Simulation summary

compound, symmetry, theory, local magnetic moment on Pu [μ_B], local magnetic moment on Br [μ_B]
tetragonal PuNBr, "P4/nmm, No. 129", r²SCAN+rVV10, 3.71, -0.03